Calculated properties

[DFT (PBEsol)] Mn/ML-WSe2 (single adatom) at 3% biaxial tension (remark: the same calculation in r2SCAN+rVV10 missed its lab check on metal adatoms; a closer site of lower spin may have been missed): adsorption energy from the free atom (negative if bound) = -0.880 eV
[RPBE] isolated Sn adatom on Au(111) (remark: the same calculation in r2SCAN+rVV10 missed its lab check on metal adatoms): adsorption energy from the free atom (negative if bound) = -2.977 eV
[HSE06+D3(BJ)//r²SCAN+rVV10] one In adatom on adsorbate-free wurtzite ZnO(10-10) (remark: the same calculation in r2SCAN+rVV10 missed its lab check on metal adatoms; the program warned about an electronic state): adsorption energy from the free atom (negative if bound) = -2.031 eV
[DFT (PBEsol)] isolated Mg adatom on W(110) (remark: the same calculation in r2SCAN+rVV10 missed its lab check on metal adatoms): adsorption energy from the free atom (negative if bound) = -2.294 eV